Computed values

At the MACE-MPA-0 (machine-learned potential) level, CdSiCS (P3m1) shows an elastic stiffness c11 of 44.74 GPa, an elastic stiffness c12 of 64.10 GPa, an elastic stiffness c13 of 58.23 GPa, an elastic stiffness c33 of 145.9 GPa and an elastic stiffness c44 of 7.48 GPa.

According to PBE+D3(BJ), BAlN2 (P-4m2) (under biaxial strain of -1% in the (001) plane) has an atomic volume of 8 A^3/atom.

At the SevenNet-l3i5 (machine-learned potential) level, intermetallic FePtCo6 (P4/mmm) shows an atomic volume of 12 A^3/atom.

According to rev-vdW-DF2, Ge2ScGaTe5 (P3m1) has an atomic volume of 28 A^3/atom.